First-principles data

AgCuF6 [R-3], (11-20) surface, 7.9 Å film by PBEsol => ionization energy 8.95 eV
ZnO [R3m], (11-20) surface, 9.7 Å film by PBEsol => ionization energy 6.08 eV; vs measured: ZnO (P63mc): ionisation energy = 7.3 eV (n-type, photoelectric emission)